tetragonal tungsten silicide (I4/mmm), spin-orbit: if heavy by the bands' velocities (r2SCAN, with PBEsol's spin-orbit correction) → plasma frequency (r2SCAN, with any SOC correction) 2.65 eV